DFT results

At the harmonic transition-state theory on r²SCAN+rVV10//rev-vdW-DF2 level, the CH₂* + O* → CH* + OH* step on the (101̄5) surface of Ru (remark: the same calculation in rev-vdW-DF2 missed its lab check on barriers) shows a log₁₀(k1/s⁻¹), forward step, per site with θ = 1 for each adsorbed reactant, T = 200 °C of -1.7, a log₁₀(k1/s⁻¹), forward step, per site with θ = 1 for each adsorbed reactant, T = 300 °C of 0.9, a log₁₀(k1/s⁻¹), forward step, per site with θ = 1 for each adsorbed reactant, T = 400 °C of 2.8 and a common logarithm of the rate constant of the back reaction in s⁻¹ per site, at 300 °C and unit coverages of -1.0.

At the DFT (LDA) level, polar orthorhombic HfO₂ (space group 29) with a cation-site Sn fraction of 25% (no applied stress, one quasirandom Hf₂₄Sn₈O₆₄ supercell, single-domain homogeneous reversal by way of the T phase (P4_2/nmc)) (remark: the same calculation in r2SCAN+rVV10 missed its lab check; the tetragonal structure is distorted; real films switch at far lower fields) shows an intrinsic Ec from the steepest slope of the path (forward) of 18.6 MV/cm and an Ec,int from the path's maximum slope, backward direction of 12.6 MV/cm.

At the scalar-relativistic LDA level, an isolated pair of neutral Mg and Lu atoms (lowest electronic state found, relative to the separate atoms) (remark: not checked against measurements) shows an E_int at R = 2 Å of 3.183 eV, an E_int at R = 2.2 Å of 1.595 eV, an E_int at R = 2.4 Å of 0.636 eV, an E_int at R = 2.6 Å of -0.076 eV, an E_int at R = 2.8 Å of -0.442 eV and an E_int at R = 3 Å of -0.593 eV.

At the HSE06 on r²SCAN geometries level, an In atom (bonded to 5 O; to 6 O without the defect; 2.52 Å from the defect) at an O vacancy holding one H (charge +1; as H on metal; the missing O was bonded to 1 In, 1 Ga and 1 Zn; nearest metals Ga at 2.0 Å, Zn at 2.0 Å, In at 2.5 Å, Zn at 3.2 Å and In at 3.4 Å) in InGaZnO₄ in the amorphous phase (remark: such values missed their lab check, which had only other elements; a learned potential made the glass) shows a QCC C_Q for In-115 of -163 MHz.

At the RPBE level, a single O adatom on Al(111) (remark: the same calculation in r2SCAN+rVV10 missed its lab check on barriers) shows a lowest hopping diffusion barrier of 0.727 eV.

According to r²SCAN-D4//ωB97X-D3(BJ), the gas-phase dissociative ionization e⁻ + TiCl2(NEtMe) → TiCl2 + NEtMe⁺ (rearranged) + 2 e⁻ (remark: not checked against measurements) has a thermochemical onset at 0 K of 8.83 eV.

According to LAK on r²SCAN geometries, an In atom (neighbours O at 2.14, 2.14, 2.14, 2.22, 2.24 and 2.32 Å; nearest metal Zn at 3.17 Å; 4.65 Å from the defect) at an O vacancy (charge +1; the missing O was bonded to 1 In, 1 Ga and 1 Zn; nearest metals Ga at 1.7 Å, Zn at 2.0 Å, In at 2.1 Å, In at 3.2 Å and Zn at 3.5 Å) in non-crystalline In–Ga–Zn oxide with [In]:[Ga]:[Zn] = 2:3:1 (remark: a learned potential made the glass; this form is never the stable one in HSE06) has a s contribution to the local spin moment in the PAW sphere of 0.002 electrons, a p-orbital spin population in the atom's PAW sphere of 0.001 electrons and a d-orbital spin population in the atom's PAW sphere of 0.000 electrons.

According to harmonic transition-state theory on optB88-vdW//rev-vdW-DF2, CH₃CCH* → CH₃CC* + H* on the Si-terminated NiSi₂(111) surface (remark: the same calculation in rev-vdW-DF2 missed its lab check on barriers) has a log10 k_fwd (s⁻¹) at 200 °C of 0.0, a log10 k_fwd (s⁻¹) at 300 °C of 2.4, a log10 k_fwd (s⁻¹) at 400 °C of 4.1, a common logarithm of the rate constant of the back reaction in s⁻¹ per site, at 300 °C and unit coverages of 7.1 and a log10 of the probability of reaction per surface impingement from the gas at 300 °C of -0.6.

According to r²SCAN+rVV10, the reaction MoO2Cl2 → MoO2Cl* + Cl* at a full inhibitor layer of 3-hexyne (bound by hexyne → C6H9* + ½ H2; 2.8 per nm²), less one molecule per cell, on bare TiN(100) slab (in-plane cell area 1.78 nm²) (remark: not checked against measurements; its electronic state is in doubt) has a ΔETS (vs. separated reactants) of -3.58 eV, a barrier height measured from the adsorbed state of 0.69 eV, a shift of the transition-state energy by the inhibitor, inhibited less uninhibited surface, each at its best site of 0.37 eV and a reaction energy before product desorption, relative to the separated reactants of -3.60 eV.

At the r²SCAN+rVV10 level, I-adsorbed NiSi(010) (10.6 atoms/nm² on the bare surface, Pnma setting with b shortest) (1.13 nm² slab cell) (remark: a rebuilt layer, which a real surface needn't reach; the starting surface has a lower form) shows a mean Bader charge before modification of surface Si bonded to 1 I of the added atoms of 0.37 e, a mean atoms-in-molecules (AIM) Bader charge after the modification for surface Si having 1 added I in its coordination shell of 0.67 e, a mean back-bond length before the modification step for surface silicon that takes up 1 added I (only bonds to nickel and silicon that remain intact) of 2.355 Å and a modified-surface average length of uncleaved back bonds to nickel and silicon, for surface silicon bound to 1 of the introduced iodine atoms of 2.315 Å.

At the PBEsol on HSE06 geometries level, the iron–vacancy complex (Fe_Ga–V_N) in GaN (gallium nitride) (charge state +3, total spin 5/2, approximate point group C3v) shows a total spin population on the Fe atoms of 3.74 electrons, a total spin population on the Ga atoms of 0.18 electrons and a total spin population on the N atoms of 1.07 electrons.

At the DFT-PBEsol level, the gallium–vacancy pair (Ga_Nb–V_Nb) in Nb (niobium) (ground-state configuration along the migration path) (remark: this method missed its lab check) shows a lowest eigenvalue of the elastic dipole tensor (positive for lattice expansion) of -13.8 eV, a middle principal value of the elastic dipole tensor Pij (positive = expands the crystal) of -13.8 eV and a largest principal value of the elastic dipole tensor (positive for lattice expansion) of -10.5 eV.

At the transition-state theory on HSE06-D3(BJ)//r²SCAN+rVV10 level, bis(ethylcyclopentadienyl)ruthenium adsorbed on a full inhibitor layer of acetic acid (bound by AcOH + OH* → C2H3O2* + H2O; 6.7 per nm²), less one molecule per cell, on a-HfO₂ with an OH site density of 6.7 sites/nm² (cell footprint 1.19 nm², gas pressure set to 10 Pa) (remark: not checked against measurements; one patch of a glass that a learned potential made; with estimated vibrations) shows a log10 of the equilibrium site occupancy (fraction of sites) by the intact molecule at 250 °C, neglecting reactions of -8.4.

According to DFT-PBEsol, Ce-doped Pca21 ZrO₂, 12.5% of cation sites, with (100)-layered dopants occupying adjacent cation planes in sequence (unstrained Zr₂₈Ce₄O₆₄ supercell) has an a-axis length of 5.294 Å, a b-axis lattice constant of 5.103 Å and a lattice constant c of 5.119 Å.

At the HSE06 on r²SCAN+rVV10 geometries level, 180° domain wall on (010) in ferroelectric orthorhombic Pca2_1 HfO₂ with Sr substituted for Hf at the wall (tetragonal mode in phase across the wall, in-register polar layers, -2 charge state, defect position (0, 0, 0) in nonpolar parent cell units, one defect every 53 Å² of wall) (remark: not checked against measurements; the wall slides freely from some places; uncorrected for its images' field, which can attract the wall) shows a defect–wall interaction energy, with attraction counted as positive of 0.183 eV.

According to one-shot HSE06 on r²SCAN+rVV10 orbitals and geometries, a free-standing (001) film of 6 cation layers cut from polar orthorhombic (Pca21) ZrO2 (polar axis c, 1×2 cell, with 2 × (OH⁻ added on the positive face and H⁺ added on the negative face), doped with 1 Ti for Zr per 53 Å² cell, dopants in the middle layers) (remark: not checked against measurements) has an energy to dissolve rutile TiO₂ in the host and precipitate monoclinic ZrO₂ of 0.343 eV per Ti.

At the HSE06 on r²SCAN geometries level, an O atom (bonded to 3 Ga; 3.48 Å from the defect) at interstitial H (charge -1; as H on metal; nearest metals Ga at 1.6 Å, Ga at 2.5 Å, Ga at 2.6 Å, Ga at 2.8 Å and Ga at 3.7 Å) in amorphous Ga2O3 (remark: such values missed their lab check; a learned potential made the glass; usually not the lowest form at this charge; includes a lasting rearrangement of the glass) shows a nuclear quadrupole coupling constant C_Q of ¹⁷O of 5.46 MHz.

At the DFT-r2SCAN level, substitutional vanadium on the boron site in c-boron nitride (most stable geometry for each charge state) (remark: not checked against measurements) shows a V_rel (q = +1, EF = VBM) of 10.4 Å³, a relaxation volume (charge state +1, electron reservoir at the CBM) of 10.9 Å³, a minimum dE_f/dε over defect orientations for biaxial tensile strain in the (001) plane, q = +1, EF at the VBM of -419 meV/%, a maximum dE_f/dε over defect orientations for biaxial tensile strain in the (001) plane, q = +1, EF at the VBM of -356 meV/%, a strain sensitivity of the defect formation energy under [110] uniaxial tensile stress, signed minimum over orientations (q = +1, Fermi level at VBM) of -211 meV/% and a strain coefficient of the formation energy (tension positive) for uniaxial loading along [110] with free lateral relaxation, most positive over orientations, charge +1, Fermi level at EV of -179 meV/%.

According to binary-encounter-Bethe (BEB) theory on Hartree-Fock orbitals with an ωB97M-V threshold, gaseous Zr(NCO)4 (name: tetrakis(isocyanato)zirconium) (remark: not checked against measurements; Hartree-Fock's electronic state may differ from DFT's) has a total electron-impact ionization cross section at 12 eV of 0.188 Å², a total electron-impact ionization cross section at 15 eV of 1.40 Å², a total electron-impact ionization cross section at 20 eV of 4.13 Å², a total electron-impact ionization cross section at 30 eV of 10.1 Å², a total electron-impact ionization cross section at 50 eV of 16.0 Å² and a total electron-impact ionization cross section at 70 eV of 18.2 Å².

At the ωB97M-V/SMD//B3LYP-D4 with no outer waters level, the aqueous species C₁₀H₈N₂ (singlet; ligand, in any protonation state: 2,2′-bipyridine) shows an energy of the highest occupied molecular orbital of -8.950 eV, a LUMO energy (may be a diffuse state) of 0.470 eV, a solvation free energy (continuum model) of -44.4 kJ/mol and a dipole magnitude of 5.25 D.

At the DD-PBE0 on HSE06 geometries level, the nitrogen–nitrogen complex (N_O–N_O) in α-alumina (space group #167) (charge +2, spin 1, about C1 symmetry, nucleus: Al with 4 O at 1.74 to 2.08 Å and 2 N at 1.94 to 2.08 Å, 1.94 Å from the atom with the most spin) (remark: the isotropic part lacks core polarization) shows a ²⁷Al Fermi contact coupling A_iso of -8.55 MHz and an axial part b of the aluminum-27 hyperfine interaction (A∥ = A_iso + 2b) of 2.81 MHz.

According to DD-r²SCAN, a nitrogen-on-aluminum antisite in AlN (aluminum nitride) (spin magnetic moments of 1 and 0 μB in charge states +1 and 0, respectively) (remark: the carrier changes its orbital on the way; such barriers missed their lab check, and real ones can be far lower) has a Marcus activation energy for hole capture by the defect in charge state 0 of 0.40 eV.

According to rev-vdW-DF2, the reaction CuI* + BH2* → Cu* + BH2I* on Cu(111) (remark: this method missed its lab check; no saddle was found on the path; a reactant or product has no intact minimum) has a maximum energy along the proposed reaction path, relative to the separately adsorbed reactants of 0.23 eV.

At the DFT-r2SCAN level, an O atom (bonded to 1 In, 1 Ga and 1 Zn; 2.99 Å from the defect) at an O vacancy (charge 0; the missing O was bonded to 2 In, 1 Ga and 1 Zn; nearest metals In at 1.4 Å, Ga at 1.6 Å, In at 2.5 Å, Zn at 2.6 Å and Ga at 3.7 Å) in amorphous In-Ga-Zn oxide (In:Ga:Zn = 1:3:2) (remark: not checked against measurements; a learned potential made the glass; with the core hole its sign may differ) shows an initial-state contribution to the O 1s binding energy shift from the average over O atoms in the defect-free film of -0.04 eV and an initial-state O 1s core-level binding energy shift relative to the same atom in the defect-free structure of 0.02 eV.